First-principles data

Experimentally, LaI3 (PuBr3 type, Cmcm) has a formation enthalpy of -700.9 kJ/mol, or -1.816 eV/atom. We ran DFT (r2SCAN) on lanthanum triiodide (Pmmn) and found that its energy of formation is -1.76 eV/atom.

We ran r²SCAN+U on Lu2Mn13O16 (C2/m) and found that its energy of formation is -2.24 eV/atom.

We ran r²SCAN+rVV10 on BiBrMnO2 (P4mm) and found that its energy of formation is -1.52 eV/atom.

We ran r²SCAN+U on F12MnSb2 (R-3) and found that its energy of formation is -2.60 eV/atom.

When ordered Ba0.2Sr0.8O (I4/mmm) is calculated with DFT (r2SCAN), the energy of formation is -2.91 eV/atom.

When Ti3Ru4As (P4/mmm) is calculated with DFT (r2SCAN), the energy of formation is -0.67 eV/atom.

When Al2Au2Cs (I4/mmm) is calculated with DFT (PBE), the energy of formation is -0.29 eV/atom.

We ran hybrid DFT (HSE06) on F6VZr (Fm-3m) and found that its energy of formation is -3.70 eV/atom.

In the lab, PdCl2 (phase not stated) shows a formation enthalpy of -199 kJ/mol (298 K). When palladium chloride (P-3m1) is calculated with r²SCAN+rVV10, the energy of formation is -0.64 eV/atom.

When ordered MnSe0.5S0.5 (R-3m) is calculated with hybrid DFT (HSE06), the energy of formation is -1.09 eV/atom.

We ran r²SCAN+U on F5MoPd (Amm2) and found that its energy of formation is -2.08 eV/atom.

When Ba3V2O8 (R-3m) is calculated with r²SCAN+U, the energy of formation is -3.08 eV/atom.

When CsAcPo2 (R3m) is calculated with HSEsol, the energy of formation is -1.47 eV/atom.

When Cl2IW (Cmcm) is calculated with r²SCAN+U+rVV10, the energy of formation is -0.73 eV/atom.

When SmRu2 (P6/mmm) is calculated with DFT (PBE), the energy of formation is 0.01 eV/atom.

We ran HSEsol on KAg3Te2 (P-3m1) and found that its energy of formation is -0.38 eV/atom.